Calculated properties

| compound | experiment | functional | computed smallest direct gap [eV] |
|---|---|---|---|
| beta-cuprous chloride | CuCl (zincblende, F-43m): band gap 3.43 eV (direct, Gamma6-Gamma7) | GW (G₀W₀@PBEsol) | 1.469 |